Simulation summary

We ran HSE06 ΔSCF on r2SCAN+rVV10 geometries on an Al atom (bonded to 2 C and Cl, and to O of the surface) of intact adsorbed AlMe2Cl on low-cristobalite SiO2(101) with surface Si–CH3 species at an areal density of 4.9 nm⁻² (surface concentration Γ = 0.61 nm⁻²) (remark: not checked against measurements) and found that its core-level Al 2p3/2 binding-energy shift (relative to Al bonded to 2 C and Cl in gaseous AlMe2Cl) is -2.05 eV. When a surface Al atom (bonded to 6 Ni and 4 Al, and to Cl of the adsorbate; 0.1 Å above the adsorbate-free surface's top heavy atom; one of 4 alike) beside intact adsorbed TaCl5 on clean (110)-oriented NiAl surface (surface concentration Γ = 1.08 nm⁻²) is calculated with RPBE ΔSCF on r2SCAN+rVV10 geometries (remark: its lab check passed, but had no case like this), the core-level Al 2p3/2 binding-energy shift (relative to the substrate's own line) is 0.41 eV. We ran r2SCAN ΔSCF on r2SCAN+rVV10 geometries on a surface Al atom (bonded to 3 O, and to O of the adsorbate; 0.5 Å above the adsorbate-free surface's top heavy atom) beside intact adsorbed hexafluoroacetylacetone (enol) on clean α-Al2O3(0001) (surface concentration Γ = 0.73 nm⁻²) (remark: its lab check passed, but had no case like this; at best metastable, as a reacted form is lower; a bond of the surface opens) and found that its core-level Al 2p3/2 binding-energy shift (relative to the substrate's own line) is 0.34 eV, its initial-state part of the Al 2p3/2 shift (relative to the substrate's own line) is -0.06 eV and its final-state (screening) part of the Al 2p3/2 shift (relative to the substrate's own line) is 0.40 eV. When an Al atom (bonded to 3 C, and to O of the surface) of intact adsorbed AlMe3 on hydroxylated (111)-oriented MgO slab with 13.1 bridged OH groups per nm² (surface concentration Γ = 1.09 nm⁻²) is calculated with HSE06 ΔSCF on r2SCAN+rVV10 geometries (remark: not checked against measurements), the core-level Al 2p3/2 binding-energy shift (relative to Al bonded to 3 C in gaseous AlMe3) is -3.87 eV. When a surface Al atom (bonded to 3 N, and to C of the adsorbate; 0.1 Å above the adsorbate-free surface's top heavy atom) beside reacted CF2 (split into CF (on Al and N) and F (on Al)) on clean (10-10)-oriented AlN surface (surface concentration Γ = 1.08 nm⁻²) is calculated with r2SCAN ΔSCF on r2SCAN+rVV10 geometries (remark: its lab check passed, but had no case like this; other products may be lower), the core-level Al 2p3/2 binding-energy shift (relative to the substrate's own line) is 0.89 eV, the initial-state part of the Al 2p3/2 shift (relative to the substrate's own line) is 0.78 eV and the final-state (screening) part of the Al 2p3/2 shift (relative to the substrate's own line) is 0.11 eV. We ran r2SCAN ΔSCF on r2SCAN+rVV10 geometries on an Al atom (in C4H10Al; bonded to 2 C, and to 4 Mo of the surface) of reacted AlEt3 (split into C4H10Al (on Mo) and C2H5 (on Mo)) on adsorbate-free Mo(110) (surface concentration Γ = 0.89 nm⁻²) (remark: not checked against measurements; other products may be lower) and found that its core-level Al 2p3/2 binding-energy shift (relative to Al bonded to 3 C in gaseous AlEt3, after adding the adsorbate-free surface's work function) is -2.16 eV, its initial-state part of the Al 2p3/2 shift (relative to Al bonded to 3 C in gaseous AlEt3, after adding the adsorbate-free surface's work function) is 0.99 eV and its final-state (screening) part of the Al 2p3/2 shift (relative to Al bonded to 3 C in gaseous AlEt3, after adding the adsorbate-free surface's work function) is -3.15 eV. When a surface Al atom (bonded to 6 Ru and 4 Al, and to Ga of the adsorbate; 0.1 Å below the adsorbate-free surface's top heavy atom) beside intact adsorbed GaEt3 on clean (110)-oriented RuAl surface (surface concentration Γ = 1.00 nm⁻²) is calculated with r2SCAN ΔSCF on r2SCAN+rVV10 geometries (remark: its lab check passed, but had no case like this; partly dissociated, with a bond stretched by over 18%; at best metastable, as a reacted form is lower), the core-level Al 2p3/2 binding-energy shift (relative to the substrate's own line) is 0.16 eV, the initial-state part of the Al 2p3/2 shift (relative to the substrate's own line) is 0.32 eV and the final-state (screening) part of the Al 2p3/2 shift (relative to the substrate's own line) is -0.16 eV. When an Al atom (bonded to 3 N, and to Si of the surface) of intact adsorbed Al(NMe2)3 on bare Si(100) in the p(2×2) buckled-dimer reconstruction (surface concentration Γ = 0.85 nm⁻²) is calculated with PBEsol ΔSCF on r2SCAN+rVV10 geometries (remark: not checked against measurements), the core-level Al 2p3/2 binding-energy shift (relative to Al bonded to 3 N in gaseous Al(NMe2)3) is 0.30 eV. We ran HSE06 ΔSCF on r2SCAN+rVV10 geometries on an Al atom (in C4H10AlO; bonded to O and C, and to 3 N of the surface) of the adsorbed product of the step N-H* + AlMe2(OiPr) → N-AlMe(OiPr)* + CH4 on Si3N4(0001) (β phase, NH2: 6.0 nm⁻², NH: 6.0 nm⁻²) (surface concentration Γ = 0.67 nm⁻²) (remark: not checked against measurements; the product may have lower forms) and found that its core-level Al 2p3/2 binding-energy shift (relative to Al bonded to O and 2 C in gaseous AlMe2(OiPr)) is -2.23 eV. We ran PBEsol ΔSCF on r2SCAN+rVV10 geometries on an Al atom (bonded to 3 C, and to 3 Cu of the surface) of intact adsorbed AlMe3 on adsorbate-free Cu(111) (surface concentration Γ = 1.14 nm⁻²) (remark: not checked against measurements) and found that its core-level Al 2p3/2 binding-energy shift (relative to Al bonded to 3 C in gaseous AlMe3, after adding the adsorbate-free surface's work function) is -2.12 eV.